DFT results

Formula	Space group	Functional	Result
orthorhombic Sc₆Ni₂As	Immm	DFT (r2SCAN)	ωp 1.41 eV; root mean square (RMS) electron velocity on the Fermi surface 1.34 ×10⁵ m/s; product of electrical resistivity ρ and carrier mean free path λ 37.6 ×10⁻¹⁶ Ω m²; ħω_p,min 1.30 eV; maximum Drude plasma frequency 1.55 eV; product of resistivity and electron mean free path along the most favourable axis 31.7 ×10⁻¹⁶ Ω m²
hexagonal GdYH₂Br₄	P-6m2	r²SCAN+rVV10 shifted to the HSE06 gap	absorption threshold for vertical transitions at α = 1 μm⁻¹ 4.80 eV; theoretical absorption onset energy minus bandgap 0.20 eV; absorption threshold for vertical transitions at α = 10 μm⁻¹ 5.49 eV; direct absorption coefficient at 589 nm 0.00 per μm; maximum theoretical PV efficiency for a 0.5-micrometer-thick absorber (direct absorption only) 0.0 %